First-principles data

Within HSE06+D3, CaH2 (calcium dihydride) (Fm-3m, No. 225) is found to have a computed smallest direct gap of 4.16 eV and a ρ_calc of 1.84 g/cm³. Measurements on CaH2 (Pnma) find a density of 1.902 g/cm³ (298 K).